Computed values

surface reaction SiF₄* → SiF₃* + F* over ZrSi₂(021), Si-terminated, axes c < a < b | r2SCAN+rVV10//rev-vdW-DF2 (remark: the same calculation in rev-vdW-DF2 missed its lab check; DFT didn't follow the whole path) | activation barrier from the adsorbed reactant: 0.27 eV | energy of the transition state relative to the gas-phase reactant: 0.02 eV
reaction Ir(C2H4)2(Cp)* → Ir(cyclo[CCHCHCHCH])(C2H4)2* + H* on Ir(111) precovered with 5.6 NH per nm², 1.61 nm² cell | r2SCAN+rVV10//rev-vdW-DF2 (remark: the same calculation in rev-vdW-DF2 missed its lab check on clean surfaces' barriers; the layer rearranges into a lower form than its reference; counts from the reactant's rearranged layer; the search may have missed a lower arrangement of the layer) | activation barrier from the adsorbed reactant: 0.51 eV
reaction NiCp2* → Ni(cyclo[CCHCHCHCH])(Cp)* + H* on Ni/Si-terminated NiSi(111) precovered with 7.8 Ni per nm², 1.54 nm² cell | RPBE//rev-vdW-DF2 (remark: an adsorbate's ring lies on the surface, and has nearly left its metal; the barrier may be far too high, as the path may not begin at the reactant's lowest pose) | activation barrier from the adsorbed reactant: 0.95 eV
the reaction Si2H6* → 2 SiH3* on Si-terminated HfSi(210) (axes b < c < a) | RPBE//rev-vdW-DF2 (remark: an adsorbate has partly split) | activation barrier from the adsorbed reactant: 0.60 eV
MoSi₂(110) surface step MoF₆(a) → MoF₅(a) + F(a) (tetragonal phase, Mo/Si-terminated) | r2SCAN+rVV10//rev-vdW-DF2 (remark: the same calculation in rev-vdW-DF2 missed its lab check; DFT didn't follow the whole path) | activation barrier from the adsorbed reactant: 0.31 eV | energy of the transition state relative to the gas-phase reactant: -2.24 eV
reaction MoH2(EtCp)2* → MoH(EtCp)2* + H* on Mo(110) precovered with 9.1 NH per nm², 1.75 nm² cell | rev-vdW-DF2 (remark: this method missed its lab check on clean surfaces' barriers; the layer rearranges into a higher form than its reference, and a lower one may exist; an adsorbate's ring lies on the surface, and has nearly left its metal; the layer has a lower arrangement that the search missed; the barrier may be far too high, as the path may not begin at the reactant's lowest pose) | activation barrier from the adsorbed reactant: 0.34 eV
reaction Ru(CH3NC(CH3)NCH2)(Me-amd)* → Ru(Me-amd)* + CH3NC(CH3)NCH2* on Ru(10-15), Me-amd: N,N'-dimethylacetamidinate | r2SCAN+rVV10//rev-vdW-DF2 (remark: the same calculation in rev-vdW-DF2 missed its lab check) | activation barrier from the adsorbed reactant: 0.23 eV
AlH(CH₃)₂* → AlH(CH₃)* + CH₃* on acac-precovered (2.5 nm⁻²) Al/Sc-terminated Al₃Sc(111), 2.03 nm² cell, acac: acetylacetonate | RPBE//rev-vdW-DF2 | activation barrier from the adsorbed reactant: 0.40 eV | reverse activation barrier from the separately adsorbed products: 0.47 eV | energy of the transition state relative to the gas-phase reactant: -0.25 eV